Calculated properties

When a surface Mo atom (bonded to O and 10 Mo, and to O of the adsorbate; 1.1 Å below the adsorbate-free surface's top heavy atom) beside intact adsorbed acetone on 0.5 ML O(3-fold hollow)/Mo(110)-(2×1) (areal coverage of 0.89 per square nanometer) is calculated with r²SCAN on r²SCAN+rVV10 geometries, the Q_Bader of Mo (ground state) is 0.55 e and the Bader charge on core-ionised Mo, counting the hole's positive charge is 0.12 e.